Simulation summary

Crystal & Symmetry & System & Method & γ$_{surf}$ [J/m²] \\
\hline
ordered InAs$_{0.5}$P$_{0.5}$ (110) & I-42d, #122 & In$_2$AsP termination above In$_2$AsP & r2SCAN+rVV10 & 0.8 \\
Fe$_2$Co$_{13}$ (02-3) & P-1, #2 & Fe$_2$Co$_{13}$ termination above Fe$_2$Co$_{13}$ & DFT (r2SCAN) & 2.4 \\
TiTa$_5$C$_3$ (110) & C2/m, #12 & Ta termination above Ta, 2 C, Ta, Ta and Ti & DFT (r2SCAN) & 3.2 \\
Ca$_2$Pd$_2$Ga (110) & C2/c, #15 & Ca termination above Pd & DFT (r2SCAN) & 0.9 \\
NaCl-type ScBi (100) & - & ScBi termination above ScBi & r2SCAN+rVV10 & 0.7 \\
BaUO$_4$ (102) & Pbcm, #57 & O termination above O and 2 O & DFT (r2SCAN) & 0.7 \\
ScMnFe (001) & Imma, #74 & half a layer of Mn termination above Sc & DFT (r2SCAN) & 2.1 \\
Al$_2$TiO$_5$ (110) & Cmc2$_1$, #36 & 2 O termination above O & DFT (r2SCAN) & 1.1 \\
Cs$_2$Ge$_2$Se$_5$ (100) & C2/c, #15 & Se termination above Se and Cs & r2SCAN+rVV10 & 0.2 \\
ordered Sc$_{1.5}$Al$_{0.5}$N (10-10) & P6$_3$/mmc, #194 & 0.5 Al (out of ScAl) termination above Sc (out of ScN), N (out of ScN), ScAl$_{0.5}$ (out of ScAl) and ScN & DFT (r2SCAN) & 1.4 \\
spinel CoCr2O4 & Fd-3m & (111) surface, ending in half a plane of Cr over Co & r2SCAN+U & 2.1 \\
Heusler LiRhGa$_2$ (111) & - & half a layer of Li termination above Ga & DFT (r2SCAN) & 1.0 \\
Bi2TiO5 & Pnma & (101) surface, ending in half a plane of O over O, Ti, half a plane of O and Bi & DFT (r2SCAN) & 0.5 \\
La$_3$NS$_3$ (100) & Pnma, #62 & LaS termination above S & DFT (r2SCAN) & 0.5 \\
Hg5TeSe4 & P3m1 & (11-20) surface, ending in Hg5TeSe4 over Hg5TeSe4 & r2SCAN+rVV10 & 0.2 \\
alpha-NaAlH$_4$ (001) & - & 2 H termination above NaAl & DFT (r2SCAN) & 0.2 \\
geikielite (MgTiO$_3$) & - & (10-14)-oriented surface, O termination above 2 O & DFT (r2SCAN) & 1.2 \\
SrSc$_2$S$_4$ (100) & Pnma, #62 & Sr termination above S & DFT (r2SCAN) & 0.7 \\
SbAs3Se6 & P21/m & (10-2) surface, ending in Se over Sb & r2SCAN+rVV10 & 0.2 \\
PrRh3C & Pm-3m & (110) surface, ending in half a plane of Rh over PrRhC & DFT (r2SCAN) & 1.7 \\
Ge(SeO$_3$)$_2$ (001) & P2$_1$/c, #14 & O termination above Se & DFT (r2SCAN) & 0.7 \\
AuCu3-type ScIn$_3$ (110) & - & half a layer of ScIn termination above 2 In & DFT (r2SCAN) & 0.8 \\
Ba$_2$La$_2$NiTe$_2$O$_{12}$ (01-12) & R-3, #148 & LaO termination above O & r2SCAN+U & 1.3 \\
Zr3InN & Cmcm & (130) surface, ending in In over 3 Zr & DFT (r2SCAN) & 1.7 \\